{"formula": "TlBiO3", "sg": "Pnma", "xc": "rev-vdW-DF2", "formation energy [eV atom⁻¹]": -1.00}
{"formula": "Zn16Si8O31Se", "sg": "P1", "xc": "r²SCANh", "formation energy [eV atom⁻¹]": -2.21}